DFT results

HSE12s run on tetragonal CeFS (space group P4/nmm) (remark: doubtful: the run may have ended in a false, metastable or unconverged electronic or spin state) finished: largest spin moment on one atom = 0.890 μB
r2SCAN run on Mg2Sn5 (space group P4/mbm) finished: lattice constant a = 10.44 Å, lattice constant c = 3.259 Å, density = 6.003 g/cm³, mean distance to the nearest neighbour = 3.106 Å, shortest distance between two atoms = 3.068 Å